We ran r2SCAN meta-GGA on the Zn-decorated Σ9 (221)[1-10] symmetric tilt grain boundary in bcc Mo (substitutional solute on the Mo site, 3.36 atoms nm⁻²) and found that its minimum Zn-Mo distance is 2.44 Å, its Bader charge on the zinc solute is -0.44 e and its segregation-induced normal expansion of the grain boundary, relative to the undecorated boundary is -0.10 Å.

When a free-standing (001) film of 4 cation layers cut from monoclinic (P21/c) ZrO2 (bare) is calculated with PBEsol on r²SCAN+rVV10 geometries (remark: not checked against measurements), the specific surface energy (mean of both faces) is 1.5 J/m², the energy with respect to the bulk monoclinic (P21/c) phase is 637.4 meV per cation and the magnitude of the vacuum-level offset between the two faces is 0.00 eV.

When F_As in B3 aluminum arsenide (charge state +2, F relaxed off-center) is calculated with DFT (PBEsol), the distance r(F–Al) to the 2 nearest Al atoms adjacent to F or to its site before relaxation is 1.91 Å, the spring constant for stretching between fluorine and each of the 2 closest aluminum atoms adjacent to it or to its initial position is 2.5 eV/Å², the d(F–Al) for the 3rd–4th closest Al atoms among the neighbours of F and of its original site is 3.67 Å and the F–Al bond-stretching force constant (3rd to 4th closest Al atoms among the neighbours of F and of its original site) is -0.2 eV/Å².

When the reaction Si-O + CH3OH → Si-OCH3 + H-O of one molecule with one Si-O bond in organosilica glass (SiCOH) with Si:CH3 = 3:2 (model composition Si27C18O45H54) (attack at the Si of one SiO4 unit, 1.62 Å bond taken as typical, leaving O shared by 2 Si with a bridging angle of 145°) is calculated with rev-vdW-DF2 on r²SCAN+rVV10 geometries (remark: not checked against measurements; the glass is a bond-switching model), the relative energy ΔE of the reactant complex (free gas + empty glass = 0) is -0.48 eV.

We ran r²SCAN with semicore states on an O atom (bonded to 3 In at 2.11 to 2.13 Å) in amorphous InGaZnO4 of low density (5.53 g/cm³) (defect-free, quenched sample 7) (remark: such values missed their lab check; a learned potential made the glass) and found that its ¹⁷O quadrupolar coupling constant C_Q is 5.34 MHz.

We ran ωB97M-V without VV10//ωB97X-D3(BJ) on gaseous SnH(vinyl) (name: hydrido(vinyl)tin) (remark: not checked against measurements) and found that its rotationally averaged electronic polarisability in the static limit is 10.9 Å^3.

We ran LAK on r²SCAN geometries on an O atom (bonded to 2 In and 1 Ga; 2.05 Å from the defect) at interstitial H (charge -1; as a hydroxyl; nearest metals In at 2.7 Å, In at 2.8 Å, In at 2.9 Å, In at 3.0 Å and Zn at 3.1 Å) in amorphous In-Ga-Zn oxide (In:Ga:Zn = 3:1:1) (remark: such values missed their lab check; a learned potential made the glass; metals trap two of the electrons, and in HSE06 such forms are almost never as stable as charge +1; includes a lasting rearrangement of the glass) and found that its ¹⁷O quadrupolar coupling constant C_Q is 3.69 MHz.

When SiH3SiH2SiH2* → SiH3SiH2* + SiH2* on Si-terminated NbSi2(10-12) is calculated with optB88-vdW//rev-vdW-DF2 (remark: the same calculation in rev-vdW-DF2 missed its lab check), the energy barrier for the surface reaction from the adsorbed initial state is 0.41 eV.

When the gas-phase ligand exchange TaI5 + AlCl3 → TaClI4 + AlCl2I is calculated with ωB97X-D3(BJ), the ΔS_rxn at 298 K and 1 bar is 19.2 J/(mol K) and the zero-point energy correction to the reaction enthalpy is 0.1 kJ mol⁻¹.

When the reaction O-H* + SiH3(NSi2H6) → O-SiH2(NSi2H6)* + H2 on methylated amorphous SiO2 (a model of SiOCH), with 2.8 Si-CH3 and 1.4 OH per nm² (1.45 nm² cell) is calculated with ωB97M-V//r²SCAN+rVV10 (remark: not checked against measurements; one patch of a glass that a learned potential made; the slab may have a lower form), the E(adsorbed products) − E(separated reactants) is -1.53 eV, the ΔE, separated reactants → separated products is -1.46 eV and the desorption energy of the gaseous by-product is 0.07 eV.

When Vac_O-Zr_Hf in monoclinic hafnium oxide [#14] (q = 0, 4-fold coordinated O site, host O–Hf bond lengths 2.14–2.25 Å) is calculated with r2SCAN meta-GGA (remark: such values missed their lab check), the initial-state O 1s BE shift vs. pristine bulk (one atom at 3.1 Å from the defect center, lower-valued of 2 distinct environments there) is 0.02 eV, the O 1s BE shift vs. defect-free bulk in the initial-state approximation (single atom 3.1 Å from the defect centre, higher-valued of 2 environments at this distance) is 0.19 eV, the initial-state shift in O 1s core-electron binding energy (ΔCEBE) from its perfect-crystal value, for a single atom 3.3 Å from the defect center is 0.09 eV, the initial-state shift in O 1s core-electron binding energy (ΔCEBE) from its perfect-crystal value, for a single atom 3.5 Å from the defect center is 0.00 eV, the initial-state shift in O 1s core-electron binding energy (ΔCEBE) from its perfect-crystal value, for a single atom 3.8 Å from the defect center is 0.02 eV and the initial-state shift in O 1s core-electron binding energy (ΔCEBE) from its perfect-crystal value, for a single atom 4.6 Å from the defect center is 0.05 eV.

When a free-standing 3.01 nm thick (111) film of RuAl [Pm-3m] (35 atomic layers, both faces Al-terminated) is calculated with PBEsol on rescaled r²SCAN geometries (remark: this method missed its lab check on elements' work functions), the electron work function is 4.55 eV.

When the reaction B-O + H2O → B-OH + H-O of one molecule with one B-O bond in borophosphosilicate glass with three B and two P to 14 Si (modelled as Si28B6P4O75) (at one 1.37 Å bond picked for a low transition state, with the attacked B bonded to 3 O, and the leaving O to 1 B and 1 Si at an angle of 123° to the bond) is calculated with r²SCAN on r²SCAN+rVV10 geometries (remark: barely checked against measurements; the glass is a bond-switching model; probably about 0.2 eV too low, to judge by coupled cluster on molecules), the TS energy (relative to the isolated molecule and bare glass) is 0.63 eV and the activation energy relative to the molecule's lowest-energy state next to the bond is 1.14 eV.

When Si_i in ZB indium arsenide (optimal growth conditions for doping, Si at 0 eV on a chemical-potential scale where the pure element is 0) is calculated with r²SCAN+rVV10 with HSE06 band edges + a hydrogenic model with r²SCAN's band mass (remark: a lower state may be missing; not checked against measurements), the defect formation energy ΔH_D,q (q = +1, E_F = E_V) is 2.23 eV and the defect formation energy ΔH_D,q (q = 0, E_F = E_V) is 2.66 eV.

When an In atom (with a share of the trapped electrons; neighbours O at 2.17, 2.21, 2.30, 2.34 and 2.39 Å; nearest metal Zn at 3.11 Å; 2.78 Å from the defect) at interstitial H (charge -1; as a hydroxyl; nearest metals Zn at 2.4 Å, In at 2.6 Å, In at 2.7 Å, In at 2.7 Å and In at 2.8 Å) in amorphous oxide with a metal composition of In:Ga:Zn = 5:1:3 is calculated with HSE06 on r²SCAN geometries (remark: such values missed their lab check, which had only other elements; a learned potential made the glass; it may ionize in a larger cell; metals trap two of the electrons, and in HSE06 such forms are almost never as stable as charge +1), the C_Q (e²qQ/h) of ¹¹⁵In is -221 MHz and the η (EFG) is 0.41.

We ran r2SCAN meta-GGA on O-deficient site (V_O) with added H close to the a-HfO2/a-SiO2 interface (within non-crystalline HfO2, 1.2 Å from interface no. 1) (remark: one site in one model; a nearby site is lower; a lower state of another sort isn't counted; a lower structure may be missing; the passivant doesn't stay bonded at the defect; includes a wider rearrangement of the stack; not checked against measurements) and found that its energy gain on capture of a free H atom (positive if bound), Fermi level at the a-HfO2 valence band maximum is 5.14 eV and its hydrogen binding energy (positive when bound, relative to the free atom) for a midgap Fermi level in amorphous HfO2 is 2.92 eV.

When polar orthorhombic (Pca21) HfO2 with Lu on 12.5% of the cation sites and compensating vacancies on 3.12% of the O sites (mechanically free, single Hf28Lu4O62 SQS, monodomain, long axis as 1, polarization as 3, sign of P taken from the fluorite reference) is calculated with DFT-LDA (remark: not checked against measurements), the piezoelectric tensor component e33 is -0.71 C/m², the piezoelectric tensor component e31 is 0.41 C/m², the piezoelectric tensor component e32 is -0.95 C/m², the piezoelectric tensor component e15 is 0.34 C/m² and the piezoelectric tensor component e24 is 0.80 C/m².

We ran PBEsol on r²SCAN geometries on the model's only O atom bonded to five Hf in the amorphous HfO2 in a stack of amorphous HfO2 between TiN(001) electrodes with 5.2 more O per nm² (remark: atoms' shifts narrowly missed their lab check; one small model of the interface; the stack has a lower, rebuilt form; the shift's zero is unsure by a few tenths of an eV) and found that its initial-state O 1s binding-energy shift (relative to the mean line 3 to 5.5 Å from the metal in the amorphous HfO2) is -0.07 eV.

We ran r²SCAN+rVV10 on the band of the rock of CH3 bonded to C (mixed with the skeletal bend at N bonded to two C and Hf; skeletal bend at Hf bonded to Ge and three N; the 4th highest in wavenumber of 4 such; 2 modes per cell) at the reacting site after the step Ge-H* + Hf(NEtMe)4 → Ge-Hf(NEtMe)3* + HNEtMe on hydrogen-terminated germanium (100)-(2×1) with one hydrogen atom at each end of every dimer (computational cell 1.3 nm² in area) (remark: the product may have lower forms) and found that its intensity-weighted mean harmonic frequency is 449 cm⁻¹ and its harmonic wavenumber with deuterium substituted for hydrogen is 396 cm⁻¹.

We ran PBEsol + dilute-defect thermodynamics with r²SCAN vibrations on Vac_Mo in Mo5Si3 (pentamolybdenum trisilicide) [#140] (site symmetry m.., multiplicity 16) (remark: the same calculation in r2SCAN missed its lab check on diffusion in compounds) and found that its log10 of the equilibrium defect site fraction (per lattice site) at 400 °C, on-stoichiometry is -14.5, its log10 of the equilibrium defect concentration per lattice site at 400 °C with 0.2 at.% excess Mo is -16.8 and its log10 of the equilibrium defect concentration per lattice site at 400 °C with 0.2 at.% excess Si is -12.1.

When the reaction Mg (adatom) + Al (top layer) → Mg (top layer) + Al (adatom) (an adatom's exchange into the top layer) on clean AlN(11-20) (1.07 nm² cell) is calculated with ωB97M-V//r²SCAN+rVV10 (remark: not checked against measurements), the activation energy is 1.74 eV and the ΔE‡_rev is 1.20 eV.

When C on Al's site next to interstitial O in α-Al2O3 [R-3c] (charge +2, spin 1/2, about C1 symmetry, nucleus: Al with 6 O at 1.79 to 2.10 Å, 1.93 Å from the atom with the most spin) is calculated with HSE06 hybrid DFT (remark: the isotropic part lacks core polarization), the smallest-magnitude principal value of the ²⁷Al hyperfine tensor is -12.2 MHz, the aluminum-27 A-tensor principal value ranked second by magnitude is -15.1 MHz and the principal ²⁷Al hyperfine coupling of largest magnitude is -15.3 MHz.

When an isolated [0001] nanowire with a diameter of 1.06 nm, made of WC (tungsten carbide) [#187] (modeled as a periodic W12C12 cell of 24 atoms) is calculated with RPBE on rescaled r²SCAN geometries (remark: this method missed its lab check on elements' work functions), the electron work function is 4.88 eV.

We ran rev-vdW-DF2 on the reaction Ir(EtCp)(chd)* → Ir(EtCp)* + chd* on Ir(111) (chd: 1,3-cyclohexadiene) (remark: this method puts whole depositions too far uphill) and found that its ΔE of reaction with adsorbates at infinite separation is -3.08 eV.